Calculated properties

With r²SCAN on HSE06 geometries, we obtain for silicon at the hafnium position complexed with a hydrogen interstitial defect in ordered Hf0.5Zr0.5O2 [Pc] (polar orthorhombic phase, Hf and Zr in alternate (001) planes, charge 0, spin 1/2, about C1 symmetry, nucleus: Zr with 7 O at 2.09 to 2.31 Å, 3.3 Å from the atom with the most spin) (remark: this charge is never the stable one; the isotropic part lacks core polarization; in a test radical the isotropic part was over 25% off the all-electron value) an anisotropic component (A∥ − A_iso)/2 of the ⁹¹Zr hyperfine tensor of -0.80 MHz. With DFT (r2SCAN), we obtain for O vacancy with added F near the amorphous Al2O3/amorphous SiO2 interface (in the amorphous Al2O3, 5.2 Å away from interface 1) (remark: one site in one model; a nearby site is lower; a lower state of another sort isn't counted; includes a wider rearrangement of the stack; a lower structure may be missing; not checked against measurements) a ΔE_pass relative to F2 molecules, EF at mid-gap of a-Al2O3 (negative = exothermic) of -5.38 eV and a passivation reaction energy with HF as source and 1/2 H2 as by-product, EF at mid-gap of amorphous Al2O3 (negative if exothermic) of -2.57 eV. Calculations on lithium at the gallium position in monoclinic gallium sesquioxide (charge +1, spin 3/2, on the Ga site with 4 O at a mean 1.84 Å, about Cs symmetry, nucleus: Ga with 6 O at 1.93 to 2.06 Å, 4.39 Å from the atom with the most spin, mean of 2 alike) with hybrid DFT (HSE06) (remark: the ground state is unsure; the isotropic part lacks core polarization) yield a principal value of A(⁶⁹Ga) closest to zero of -18.7 MHz, a ⁶⁹Ga principal hyperfine coupling constant (second largest in magnitude) of -19.1 MHz and a largest-magnitude principal value of the ⁶⁹Ga hyperfine tensor of -19.5 MHz. Calculations on strontium at the molybdenum position in 2H-molybdenum(IV) selenide [P63/mmc] with r²SCAN+rVV10 (remark: this charge state isn't settled) yield a nearest-neighbour distance dNN of Sr (neighbour: Se), charge -1 of 2.78 Å and a Sr displacement from the ideal lattice site, charge state -1 of 0.03 Å. With r²SCAN+rVV10, we obtain for one Cs atom on free-standing monolayer 1T-HfSe2 with one Se vacancy in the upper face (remark: not checked against measurements; may not be converged) a ΔE‡ for downward passage through the sheet, relative to the landing site on the upper face of 5.85 eV and an energy barrier for penetration through the sheet from below, measured from the landing site of 5.79 eV. Calculations on the reaction MoCp2Cl* → MoCp2* + Cl* on Mo(110) with harmonic transition-state theory on r²SCAN+rVV10//rev-vdW-DF2 (remark: the same calculation in rev-vdW-DF2 missed its lab check on barriers; an adsorbate's ring lies on the surface, and has nearly left its metal) yield a base-10 logarithm of the forward reaction rate constant in s⁻¹ at 200 °C of 10.7, a base-10 logarithm of the forward reaction rate constant in s⁻¹ at 300 °C of 11.0, a base-10 logarithm of the forward reaction rate constant in s⁻¹ at 400 °C of 11.3 and a log10 of the reverse rate coefficient in s⁻¹ per surface site at 300 °C, for unit coverages of the reacting species of 8.3. With optB86b-vdW on r²SCAN geometries, we obtain for vacancy-mediated palladium diffusion in Ta2AlC [P63/mmc] (on the Al sublattice, in a pair with one Al vacancy) (remark: the same calculation in r2SCAN missed its lab check; diffusion in real samples may be far faster) an activation energy for diffusion including the vacancy formation energy relative to bulk aluminum of 3.75 eV. Calculations on interstitial Re in Al6Re [Cmcm] with DFT (PBEsol) (remark: the same calculation in r2SCAN missed its lab check on diffusion in compounds; a lower path may exist) yield an a-axis diffusion barrier of 1.25 eV, a sum of defect formation energy and migration barrier along a, stoichiometric crystal at 300 °C of 3.87 eV, an activation energy for migration along [010] of 1.40 eV, a Qb (formation plus migration), stoichiometric composition at 300 °C of 4.03 eV, a migration energy along the c axis of 1.72 eV and a c-axis diffusion activation energy Q, E_f + Em, stoichiometric composition at 300 °C of 4.35 eV. With r²SCAN+rVV10, we obtain for the band of the bend of OH bonded to two Zn (the lower in wavenumber of 2 such; 2 modes per cell) at the reacting site after the step O-MoO2Cl* + H2O → O-MoO2(OH)* + HCl (earlier: MoO2Cl2 binds at O-H and loses Cl as HCl) on a-InGaZnO4 terminated by OH at an areal density of 6.9 nm⁻² (cell covering 1.2 square nanometres) (remark: such values missed their lab check in r2SCAN+rVV10; one small patch, and a learned potential made the glass; the product may have lower forms) a lowest harmonic frequency in the band of 764 cm-1, an ω_harm (highest mode of the band) of 780 cm-1, a harmonic vibrational frequency for an electric field normal to the surface of 777 cm-1 and a harmonic wavenumber for an electric field parallel to the surface of 767 cm-1. Calculations on aluminum at the hafnium position complexed with niobium at the hafnium position in monoclinic hafnium(IV) oxide (charge +1, spin 1/2, about C1 symmetry, nucleus: Nb with 7 O at 1.94 to 2.27 Å, part of the defect, 4.04 Å from the atom with the most spin) with DD-PBE0 on HSE06 geometries (remark: a lower, rearranged state exists) yield a site spin magnetisation (Voronoi-cell integration) of -0.001 electrons. With HSE06 on r²SCAN geometries, we obtain for an H atom (of a hydroxyl; nearest O at 0.984 and 1.80 Å; its O has Ga at 1.88 Å (which has 4 O), Ga at 1.91 Å (5 O)) at interstitial H (charge +1; as a hydroxyl; nearest metals Ga at 2.6 Å, Ga at 2.6 Å, Ga at 2.7 Å, Ga at 3.1 Å and In at 3.3 Å) in amorphous InGaO_x (In/Ga = 1/2) (remark: such values missed their lab check, which had only other elements; a learned potential made the glass; includes a lasting rearrangement of the glass) a ²H QCC (C_Q) of 0.233 MHz and a η (EFG) of 0.08. With hybrid DFT (HSE06), we obtain for Nb on Pb's site in PbZrO3 [Pbam] (on the 4h site with 8 O neighbours at a mean 2.73 Å) a nearest-neighbour distance dNN of Nb (neighbour: O), charge -5 of 2.18 Å and a Nb displacement from the ideal lattice site, charge state -5 of 1.41 Å. Calculations on the bound B–vacancy pair, with the vacancy on the Pd site, in dipalladium silicide [P-62m] (lowest-energy Pd site, B coordinated by 2 Si and 4 Pd) with DFT (r2SCAN) yield a q_Bader(B) of -0.56 e and a Bader atomic volume of boron of 10.8 Å3. Calculations on (Sr, Si) co-doped layered hexagonal GaN with 4.17% Sr and 4.17% Si on the cation sites, layers held flat (no applied stress, one SQS realization with cell contents Ga44Sr2Si2N48) with DFT (PBEsol) (remark: not checked against measurements) yield an a-axis lattice parameter of 3.340 Å and a c of 4.704 Å. Calculations on InP (space group F-43m) doped with Sn to 1.2×10²¹ cm⁻³ (6.25% substitution of P) (neutral dopants in a periodic supercell, lattice constants fixed at the undoped r2SCAN+rVV10 values, without SOC) with HSE06 on r²SCAN geometries (remark: not checked against measurements; its carriers are neither clearly free nor bound) yield an EC(doped) − EC(undoped) with the host cores aligned of 0.143 eV, a remaining spectral weight at the bottom of the conduction band of 90 % and a Sn-projected weight of the conduction-band edge of 1.7 %. With HSE06-D3(BJ)//r²SCAN+rVV10 with a ωB97M-V cluster correction, we obtain for the etch step (*N)2(*NH)SiCl + HF(g) + NH3(g) → (*N)2SiClF + *NH2 + NH3(g) (HF breaking the Si-N back bond (to *NH), with NH3 as the proton's relay) on β-Si3N4(0001) surface with 6.0 Cl atoms and 6.0 NH groups per nm² (computational cell spanning 1.50 nm² in the surface plane) (remark: not checked against measurements; other bonds change too; the path runs on past a lower adduct) an energy of the separated products relative to the separated reactants of 1.43 eV, an energy change on forming the adsorbed products from the separated reactants of 1.22 eV and an E_des of the gaseous product of 0.21 eV. Calculations on an O atom (bonded to 2 In and 1 Ga; 2.42 Å from the defect) at an O vacancy with two H 3.6 and 3.9 Å away (charge +2; as one H on metal and a hydroxyl; the missing O was bonded to 1 In and 3 Zn; the metals nearest to the vacant site are Zn at 1.7 Å, Zn at 2.2 Å, Zn at 2.2 Å, In at 2.5 Å and Zn at 3.0 Å) in amorphous In-Ga-Zn oxide (In:Ga:Zn = 2:1:3) with DFT (r2SCAN) (remark: not checked against measurements; a learned potential made the glass; without the cell's charged background, about 0.2 eV higher per unit of positive charge; with the core hole its sign may differ) yield an initial-state O 1s core-level binding energy shift relative to the O average in the defect-free film of -0.02 eV and an initial-state ΔBE(O 1s) vs. the same atom without the defect of -0.25 eV. With r²SCAN on HSE06 geometries, we obtain for lanthanum at the zirconium position complexed with a hydrogen interstitial defect in monoclinic zirconium(IV) oxide (charge +1, spin 1/2, about C1 symmetry, nucleus: Zr with 7 O at 2.01 to 2.37 Å, 2.13 Å from the atom with the most spin) (remark: a lower, rearranged state exists; the isotropic part lacks core polarization; in a test radical the isotropic part was over 25% off the all-electron value) an anisotropic component (A∥ − A_iso)/2 of the ⁹¹Zr hyperfine tensor of -1.33 MHz. With binary-encounter-Bethe (BEB) theory on G0W0 levels//ωB97X-D3(BJ), we obtain for gaseous LaCp2Br (name: bromobis(cyclopentadienyl)lanthanum) (remark: not checked against measurements) an electron-impact ionisation rate coefficient for Maxwellian electrons at kT = 2 eV of 1.7e-15 m³/s, an electron-impact ionisation rate coefficient for Maxwellian electrons at kT = 3 eV of 1.1e-14 m³/s, an electron-impact ionisation rate coefficient for Maxwellian electrons at kT = 5 eV of 6.1e-14 m³/s and an electron-impact ionisation rate coefficient for Maxwellian electrons at kT = 10 eV of 2.7e-13 m³/s. With r²SCAN+rVV10, we obtain for Li/Si co-doped zinc-blende AlN (2.08% Li and 4.17% Si, as fractions of cation sites) (no applied stress, one SQS realization with cell contents Al45Si2LiN48) a volume per cation of 20.72 Å3. With DLPNO-CCSD(T)/CBS//B3LYP-D4 plus ωB97M-V/SMD solvation, we obtain for Si-O bond breaking by HF(aq) in SiO2 modeled as a Si(OSiH3)2(OH)-OH cluster (plus 3 explicit H2O, etchant conc. 1 M, proceeding associatively) (remark: this method missed its lab check) a free energy of the second transition state (3 hydrogen transfers) with respect to the isolated reactants at 25 °C of 62.6 kJ mol⁻¹ and a free energy of adduct intermediate IM3 with respect to the isolated reactants at 25 °C of 26.2 kJ mol⁻¹. Calculations on the etch step (*Ge)GeF3 + Br(g) → *Ge• + GeBrF3(g) (Br• breaking the last Ge-Ge back bond; once the site has reacted with 2 F2) on dimer-reconstructed Ge(100)-(2×1) surface with each dimer atom capped by one F (simulation cell with a 1.28 nm² cross-section parallel to the surface) with RPBE//r²SCAN+rVV10 (remark: not checked against measurements; other bonds change too) yield an energy change on desorption of the gaseous product of -0.44 eV. With ωB97M-V/SMD//B3LYP-D4 with 12 explicit outer waters, we obtain for the ligand exchange [Sn(OH)6]²⁻ + C6H8O7 → [Sn(C6H5O7)(OH)3]²⁻ + 3 H2O in water (ligand, in any protonation state: citrate) (remark: not checked against measurements, and ωB97M-V/SMD's mean absolute error on binding constants is 2.5 log units) a log10(Keq) at T = 25 °C of 16.2 and a ΔG°_rxn(25 °C) of -92.7 kJ mol⁻¹. With HSE06 ΔSCF on r²SCAN geometries, we obtain for a Ga atom (neighbours O at 1.80, 1.83, 1.84 and 1.99 Å; nearest metal In at 2.89 Å; 2.34 Å from the defect) at an O vacancy (charge +2; the missing O was bonded to 2 In and 1 Ga; nearest metals Ga at 2.3 Å, In at 2.5 Å, In at 2.6 Å, Zn at 2.9 Å and In at 3.1 Å) in non-crystalline In–Ga–Zn oxide with [In]:[Ga]:[Zn] = 3:2:1 (remark: not checked against measurements; a learned potential made the glass; without the cell's charged background, about 0.2 eV higher per unit of positive charge) a Ga 2p core-level shift (CLS) from the mean Ga binding energy in the pristine film of 0.10 eV.